r²SCAN gives a Be–In defect pair (Be$_\text{i}$–In$_\text{Ga}$) in wurtzite gallium nitride in P6$_{3}$mc, hexagonal (net charge +2 e) (remark: such values missed their lab check) an initial-state N 1s binding-energy shift from the perfect crystal (one atom 0.3 Å from the defect's centre) of 1.30 eV, an initial-state N 1s binding-energy shift from the perfect crystal (mean over 2 atoms 3.0 Å from the defect's centre) of 1.40 eV, an initial-state N 1s binding-energy shift from the perfect crystal (one atom 3.2 Å from the defect's centre) of 0.59 eV, an initial-state N 1s binding-energy shift from the perfect crystal (mean over 2 atoms 3.3 Å from the defect's centre, the lower in value of 2 sorts there) of 0.55 eV, an initial-state N 1s binding-energy shift from the perfect crystal (one atom 3.3 Å from the defect's centre, the higher in value of 2 sorts there) of 0.78 eV and an initial-state N 1s binding-energy shift from the perfect crystal (one atom 4.6 Å from the defect's centre) of 0.77 eV.
GGA-PBEsol gives the band of the skeletal bend at N bonded to two C and Hf (mixed with the skeletal bend at Hf bonded to three N and Si; the 3rd highest in wavenumber of 3 such; 2 modes per cell) at the reacting site after the step Si-H* + Hf(NEt2)4 → Si-Hf(NEt2)3* + HNEt2 on Si(100)-(2×1), with one H on each dimer atom (1.2 nm² cell) (remark: the product may have lower forms) a harmonic wavenumber (intensity-weighted mean) of 374 cm-1.